{"compound": "surface step CCC* ⟶ C2* + C* on the silicon-terminated (112) facet of tetragonal MoSi₂", "method": "rev-vdW-DF2", "remark": "this method missed its lab check; the surface itself rearranges", "activation barrier from the adsorbed reactant [eV]": 1.75}